First-principles data

Calculations on a substrate-free HfO₂ film 5 cation layers thick, cut parallel to the (101) plane of the tetragonal P42/nmc crystal (indexed on a 3.6 × 3.6 × 5.2 Å cell, at +3% biaxial strain, bare, held to its symmetry) with r²SCAN+rVV10 (remark: not checked against measurements) yield a bulk in-plane stress parallel to the 7.34 Å cell axis at the film's strain (negative if compressive) of 9.03 GPa, an in-plane normal stress of the equally strained bulk transverse to the 7.34 Å lattice vector (positive in tension) of 3.84 GPa and an in-plane shear stress along the 7.34 Å cell axis (absolute value, bulk reference at the same strain) of 0.00 GPa.